At the r2SCAN+rVV10 with HSE06 band edges level, MoSi₂(110)/Sn₂S₃(001) (remark: this method failed a lab check: a barrier's change between two metals on one substrate) shows an n-type barrier height of 0.342 eV and a p-type barrier height of 0.882 eV.

According to r2SCAN+rVV10 with HSE06 band edges, Ta₂C(101̄0)/AlN(101̄0) (remark: this method failed a lab check: a barrier's change between two metals on one substrate) has an n-type barrier height of 2.59 eV and a p-type barrier height of 3.06 eV.